Zr2Co2Pb in P4/mbm by DFT (r2SCAN) → spin polarisation of the current, negative for the minority spin 0.00 %, lowest plasma frequency of any direction 1.77 eV, highest plasma frequency of any direction 3.84 eV, resistivity times mean free path 32.1 10⁻¹⁶ Ω m², resistivity times mean free path, along the best axis 16.2 10⁻¹⁶ Ω m², resistivity times mean free path, along the worst axis 63.2 10⁻¹⁶ Ω m²
Nb3Te2 in I4/mmm by DFT (r2SCAN) → spin polarisation of the current, negative for the minority spin 0.00 %, lowest plasma frequency of any direction 1.22 eV, highest plasma frequency of any direction 4.90 eV, resistivity times mean free path 18.1 10⁻¹⁶ Ω m², resistivity times mean free path, along the best axis 12.7 10⁻¹⁶ Ω m², resistivity times mean free path, along the worst axis 127.9 10⁻¹⁶ Ω m²
Be₄Ni₅Mg in P4/mmm by DFT (r2SCAN) → spin polarisation of the current, negative for the minority spin 0.00 %, lowest plasma frequency of any direction 5.31 eV, highest plasma frequency of any direction 5.70 eV, resistivity times mean free path 11.5 10⁻¹⁶ Ω m², resistivity times mean free path, along the best axis 10.9 10⁻¹⁶ Ω m², resistivity times mean free path, along the worst axis 13.0 10⁻¹⁶ Ω m²
SbTe₂ in P3̄m1 by r2SCAN+D4 → spin polarisation of the current, negative for the minority spin 0.00 %, root-mean-square Fermi velocity 5.91 10⁵ m/s, plasma frequency along a 4.57 eV, plasma frequency along b 4.57 eV, plasma frequency along c 4.48 eV, lowest plasma frequency of any direction 4.48 eV
HfNiAg in I4mm by DFT (r2SCAN) → spin polarisation of the current, negative for the minority spin 0.00 %, lowest plasma frequency of any direction 3.31 eV, highest plasma frequency of any direction 4.58 eV, resistivity times mean free path 16.0 10⁻¹⁶ Ω m², resistivity times mean free path, along the best axis 14.2 10⁻¹⁶ Ω m², resistivity times mean free path, along the worst axis 21.3 10⁻¹⁶ Ω m²
L10 TiGa in P4/mmm by DFT (r2SCAN) → spin polarisation of the current, negative for the minority spin 0.00 %, lowest plasma frequency of any direction 4.44 eV, highest plasma frequency of any direction 5.31 eV, resistivity times mean free path 9.9 10⁻¹⁶ Ω m², resistivity times mean free path, along the best axis 8.9 10⁻¹⁶ Ω m², resistivity times mean free path, along the worst axis 12.7 10⁻¹⁶ Ω m²
In₃Se₂S₂ in C2/m by DFT (r2SCAN) → spin polarisation of the current, negative for the minority spin 0.00 %, lowest plasma frequency of any direction 1.67 eV, highest plasma frequency of any direction 4.03 eV, resistivity times mean free path 34.1 10⁻¹⁶ Ω m², resistivity times mean free path, along the best axis 24.8 10⁻¹⁶ Ω m², resistivity times mean free path, along the worst axis 133.4 10⁻¹⁶ Ω m²
CuNbZr in P4/nmm by DFT (r2SCAN) → spin polarisation of the current, negative for the minority spin 0.00 %, lowest plasma frequency of any direction 3.52 eV, highest plasma frequency of any direction 5.71 eV, resistivity times mean free path 9.2 10⁻¹⁶ Ω m², resistivity times mean free path, along the best axis 7.3 10⁻¹⁶ Ω m², resistivity times mean free path, along the worst axis 19.0 10⁻¹⁶ Ω m²
Tc₃Ti₂ in I4/mmm by DFT (r2SCAN) → spin polarisation of the current, negative for the minority spin 0.00 %, lowest plasma frequency of any direction 4.17 eV, highest plasma frequency of any direction 5.44 eV, resistivity times mean free path 12.3 10⁻¹⁶ Ω m², resistivity times mean free path, along the best axis 10.5 10⁻¹⁶ Ω m², resistivity times mean free path, along the worst axis 18.7 10⁻¹⁶ Ω m²
SnZnY in P6₃/mmc by r2SCAN+rVV10 → spin polarisation of the current, negative for the minority spin 0.00 %, root-mean-square Fermi velocity 6.31 10⁵ m/s, lowest plasma frequency of any direction 4.10 eV, resistivity times mean free path 16.2 10⁻¹⁶ Ω m², resistivity times mean free path, along the best axis 12.2 10⁻¹⁶ Ω m², resistivity times mean free path, along the worst axis 19.3 10⁻¹⁶ Ω m²
ScTe in Fm3̄m by DFT (r2SCAN) → spin polarisation of the current, negative for the minority spin 0.00 %, lowest plasma frequency of any direction 5.11 eV, highest plasma frequency of any direction 5.11 eV, resistivity times mean free path 11.3 10⁻¹⁶ Ω m², resistivity times mean free path, along the best axis 11.3 10⁻¹⁶ Ω m², resistivity times mean free path, along the worst axis 11.3 10⁻¹⁶ Ω m²
Bi₃In₂Ba₂ in Cmcm by DFT (r2SCAN) → spin polarisation of the current, negative for the minority spin 0.00 %, lowest plasma frequency of any direction 1.74 eV, highest plasma frequency of any direction 2.77 eV, resistivity times mean free path 41.1 10⁻¹⁶ Ω m², resistivity times mean free path, along the best axis 30.1 10⁻¹⁶ Ω m², resistivity times mean free path, along the worst axis 65.1 10⁻¹⁶ Ω m²
Al₈Ni₄Mg in I4/mmm by DFT (r2SCAN) → spin polarisation of the current, negative for the minority spin 0.00 %, lowest plasma frequency of any direction 4.08 eV, highest plasma frequency of any direction 4.80 eV, resistivity times mean free path 14.7 10⁻¹⁶ Ω m², resistivity times mean free path, along the best axis 13.9 10⁻¹⁶ Ω m², resistivity times mean free path, along the worst axis 16.6 10⁻¹⁶ Ω m²
SrZnGe in P-6m2 by DFT (r2SCAN) → spin polarisation of the current, negative for the minority spin 0.00 %, lowest plasma frequency of any direction 1.85 eV, highest plasma frequency of any direction 3.05 eV, resistivity times mean free path 35.0 10⁻¹⁶ Ω m², resistivity times mean free path, along the best axis 29.9 10⁻¹⁶ Ω m², resistivity times mean free path, along the worst axis 52.8 10⁻¹⁶ Ω m²
HfTaSe4 in C2/m by r2SCAN+rVV10 → spin polarisation of the current, negative for the minority spin 0.00 %, root-mean-square Fermi velocity 5.70 10⁵ m/s, lowest plasma frequency of any direction 1.12 eV, resistivity times mean free path 23.5 10⁻¹⁶ Ω m², resistivity times mean free path, along the best axis 14.9 10⁻¹⁶ Ω m², resistivity times mean free path, along the worst axis 220.1 10⁻¹⁶ Ω m²
Cu₃Sc in Pmmn by DFT (r2SCAN) → spin polarisation of the current, negative for the minority spin 0.00 %, lowest plasma frequency of any direction 3.83 eV, highest plasma frequency of any direction 5.40 eV, resistivity times mean free path 12.2 10⁻¹⁶ Ω m², resistivity times mean free path, along the best axis 9.6 10⁻¹⁶ Ω m², resistivity times mean free path, along the worst axis 19.2 10⁻¹⁶ Ω m²
NbTiLaKO₆ in F4̄3m by DFT (r2SCAN) → spin polarisation of the current, negative for the minority spin 0.00 %, lowest plasma frequency of any direction 3.50 eV, highest plasma frequency of any direction 3.50 eV, resistivity times mean free path 20.4 10⁻¹⁶ Ω m², resistivity times mean free path, along the best axis 20.4 10⁻¹⁶ Ω m², resistivity times mean free path, along the worst axis 20.4 10⁻¹⁶ Ω m²
TaV3 in Fm-3m by DFT (r2SCAN) → spin polarisation of the current, negative for the minority spin 0.00 %, lowest plasma frequency of any direction 3.76 eV, highest plasma frequency of any direction 3.76 eV, resistivity times mean free path 10.6 10⁻¹⁶ Ω m², resistivity times mean free path, along the best axis 10.6 10⁻¹⁶ Ω m², resistivity times mean free path, along the worst axis 10.6 10⁻¹⁶ Ω m²
Mo₃Ta in Pm3̄n by DFT (r2SCAN) → spin polarisation of the current, negative for the minority spin 0.00 %, lowest plasma frequency of any direction 3.92 eV, highest plasma frequency of any direction 3.92 eV, resistivity times mean free path 12.4 10⁻¹⁶ Ω m², resistivity times mean free path, along the best axis 12.4 10⁻¹⁶ Ω m², resistivity times mean free path, along the worst axis 12.4 10⁻¹⁶ Ω m²
Zr₄ScN₄ in I4/m by DFT (r2SCAN) → spin polarisation of the current, negative for the minority spin 0.00 %, lowest plasma frequency of any direction 3.68 eV, highest plasma frequency of any direction 4.85 eV, resistivity times mean free path 15.3 10⁻¹⁶ Ω m², resistivity times mean free path, along the best axis 12.4 10⁻¹⁶ Ω m², resistivity times mean free path, along the worst axis 17.3 10⁻¹⁶ Ω m²
PtPdTe in P4/nmm by r2SCAN+rVV10 → spin polarisation of the current, negative for the minority spin 0.00 %, root-mean-square Fermi velocity 4.61 10⁵ m/s, lowest plasma frequency of any direction 4.44 eV, resistivity times mean free path 12.0 10⁻¹⁶ Ω m², resistivity times mean free path, along the best axis 11.8 10⁻¹⁶ Ω m², resistivity times mean free path, along the worst axis 12.6 10⁻¹⁶ Ω m²
Pb2Sn2As3 in R-3m by DFT (r2SCAN) → spin polarisation of the current, negative for the minority spin 0.00 %, lowest plasma frequency of any direction 3.21 eV, highest plasma frequency of any direction 4.08 eV, resistivity times mean free path 26.4 10⁻¹⁶ Ω m², resistivity times mean free path, along the best axis 23.4 10⁻¹⁶ Ω m², resistivity times mean free path, along the worst axis 35.1 10⁻¹⁶ Ω m²
InAu₃ in Pmmn by DFT (r2SCAN) → spin polarisation of the current, negative for the minority spin 0.00 %, lowest plasma frequency of any direction 7.68 eV, highest plasma frequency of any direction 8.86 eV, resistivity times mean free path 9.8 10⁻¹⁶ Ω m², resistivity times mean free path, along the best axis 8.5 10⁻¹⁶ Ω m², resistivity times mean free path, along the worst axis 10.7 10⁻¹⁶ Ω m²
InBe₂Zr₂ in P4/mbm by DFT (r2SCAN) → spin polarisation of the current, negative for the minority spin 0.00 %, lowest plasma frequency of any direction 2.90 eV, highest plasma frequency of any direction 3.65 eV, resistivity times mean free path 19.1 10⁻¹⁶ Ω m², resistivity times mean free path, along the best axis 14.1 10⁻¹⁶ Ω m², resistivity times mean free path, along the worst axis 23.3 10⁻¹⁶ Ω m²
ReTi₃ in Fm3̄m by DFT (r2SCAN) → spin polarisation of the current, negative for the minority spin 21 %, lowest plasma frequency of any direction 6.10 eV, highest plasma frequency of any direction 6.10 eV, resistivity times mean free path 6.5 10⁻¹⁶ Ω m², resistivity times mean free path, along the best axis 6.5 10⁻¹⁶ Ω m², resistivity times mean free path, along the worst axis 6.5 10⁻¹⁶ Ω m²
ZnNi₆Sb in P6̄m2 by DFT (r2SCAN) → spin polarisation of the current, negative for the minority spin 0.00 %, lowest plasma frequency of any direction 2.41 eV, highest plasma frequency of any direction 3.51 eV, resistivity times mean free path 16.9 10⁻¹⁶ Ω m², resistivity times mean free path, along the best axis 10.1 10⁻¹⁶ Ω m², resistivity times mean free path, along the worst axis 25.4 10⁻¹⁶ Ω m²
Bi₂In₅Te in Cm by r2SCAN+rVV10 → spin polarisation of the current, negative for the minority spin 0.00 %, root-mean-square Fermi velocity 8.62 10⁵ m/s, lowest plasma frequency of any direction 4.88 eV, resistivity times mean free path 15.5 10⁻¹⁶ Ω m², resistivity times mean free path, along the best axis 12.8 10⁻¹⁶ Ω m², resistivity times mean free path, along the worst axis 18.5 10⁻¹⁶ Ω m²
Al₄Mg₈La in I4/mmm by DFT (r2SCAN) → spin polarisation of the current, negative for the minority spin 0.00 %, lowest plasma frequency of any direction 3.90 eV, highest plasma frequency of any direction 6.10 eV, resistivity times mean free path 15.8 10⁻¹⁶ Ω m², resistivity times mean free path, along the best axis 10.3 10⁻¹⁶ Ω m², resistivity times mean free path, along the worst axis 21.5 10⁻¹⁶ Ω m²
ZrAu3 in Pmmn by DFT (r2SCAN) → spin polarisation of the current, negative for the minority spin 0.00 %, lowest plasma frequency of any direction 3.61 eV, highest plasma frequency of any direction 5.27 eV, resistivity times mean free path 14.2 10⁻¹⁶ Ω m², resistivity times mean free path, along the best axis 9.6 10⁻¹⁶ Ω m², resistivity times mean free path, along the worst axis 20.3 10⁻¹⁶ Ω m²
L12 Al₃Nb by r2SCAN+rVV10 → spin polarisation of the current, negative for the minority spin 0.00 %, root-mean-square Fermi velocity 6.31 10⁵ m/s, lowest plasma frequency of any direction 5.76 eV, resistivity times mean free path 9.9 10⁻¹⁶ Ω m², resistivity times mean free path, along the best axis 9.9 10⁻¹⁶ Ω m², resistivity times mean free path, along the worst axis 9.9 10⁻¹⁶ Ω m²
Hf₃Sc in Pm3̄m by DFT (r2SCAN) → spin polarisation of the current, negative for the minority spin 0.00 %, lowest plasma frequency of any direction 4.25 eV, highest plasma frequency of any direction 4.25 eV, resistivity times mean free path 9.2 10⁻¹⁶ Ω m², resistivity times mean free path, along the best axis 9.2 10⁻¹⁶ Ω m², resistivity times mean free path, along the worst axis 9.2 10⁻¹⁶ Ω m²
AlBa₄Si₃ in Amm2 by DFT (r2SCAN) → spin polarisation of the current, negative for the minority spin 0.00 %, lowest plasma frequency of any direction 0.69 eV, highest plasma frequency of any direction 2.11 eV, resistivity times mean free path 58.1 10⁻¹⁶ Ω m², resistivity times mean free path, along the best axis 35.2 10⁻¹⁶ Ω m², resistivity times mean free path, along the worst axis 255.6 10⁻¹⁶ Ω m²